Calculated properties

crystal  case  method  remark  charge state stable throughout the band gap of Al₀.₂₅Ga₀.₇₅N [e]
Ga_Si substitutional defect near the Si₃N₄/Al₀.₂₅Ga₀.₇₅N interface, polar-face model  0.8 Å into the amorphous Si3N4 from interface 2, the N face, (000-1), of Al0.25Ga0.75N against Si3N4, at a site bonded to 4 N  r²SCAN  one site in one model; shallow levels aren't counted  -1